DFT results

Ca6SnSiO2 [P4/mmm] was studied in r²SCAN, where its energy relative to the composition-weighted average of Ca3SnO and Ca3SiO in their Pm-3m forms equals 3.532 meV per atom.